formula, symmetry, theory, result
YHfCo2Zn, Imm2, r²SCAN, elastic constant (C44) 24.7 GPa; elastic constant (C55) 53.6 GPa; elastic constant (C66) 55.7 GPa
Hf3PdPt2ZnIn2, Amm2, r²SCAN, mean Bader basin volume (Hf) 14.1 Å³; mean Bader basin volume (Pd) 20.1 Å³; mean Bader basin volume (Pt) 25.0 Å³; mean Bader basin volume (Zn) 14.3 Å³; mean Bader basin volume (In) 19.3 Å³